{"formula": "magnesium iron nickel carbide MgFe2NiC", "sg": "P4/mmm", "xc": "DFT-r2SCAN", "total magnetic moment per atom [μB/atom]": 0.00}
{"formula": "manganese vanadium bromide Mn3VBr8", "sg": "R-3m", "xc": "r²SCAN+U+rVV10", "total magnetic moment per atom [μB/atom]": 0.00}
{"formula": "intermetallic Sc3Zn3Al2", "sg": "Cmcm", "xc": "DFT-r2SCAN", "total magnetic moment per atom [μB/atom]": 0.07}
{"formula": "cesium barium plutonium oxide CsBaPuO4", "sg": "I4mm", "xc": "DFT-r2SCAN", "total magnetic moment per atom [μB/atom]": 0.00}